crystal  symmetry  method  result
O₈V₂W  Cm, no. 8  r2SCAN  electronic permittivity 5.38; refractive index 2.32; birefringence 0.524; reflectance below the gap 0.158; electronic polarisability 20.2 Å³ per formula unit; highest polar longitudinal frequency 1081 cm-1
BCl₂CsO₃Zn₂  R32, no. 155  r2SCAN  electronic permittivity 2.42; ionic permittivity 2.34; refractive index 1.56; birefringence 0.002; reflectance below the gap 0.047; electronic polarisability 16.0 Å³ per formula unit